- Sr2NiI6 (C2/m, No. 12): r²SCAN+rVV10 average of the 6 shortest interatomic distances from the Ni site 2.842 Å